According to PET-OMat-S+D3(BJ) (machine-learned potential), Cd₂Sb₂Te₅ [P-3m1, #164] has a heat of formation of -0.21 eV/atom. According to PBE, Cu₅ZnO₆ [Amm2, #38] (remark: doubtful: it includes the strain energy of another functional's geometry) has a heat of formation of -0.55 eV/atom.